With PBEsol on r²SCAN geometries, we obtain for an Bi atom inserted into amorphous W36Si14N50 (starting positions at the largest voids, after relaxation, mean over sites) (remark: the same calculation in r2SCAN missed its lab check; a learned potential made the glass; an estimate, as the glass settled further at some sites; a lower path may be missing; the glass settled further at some sites; single hops understate the barrier to diffusion) a transition-state solution energy for the easiest hop, relative to bulk bismuth of 3.31 eV.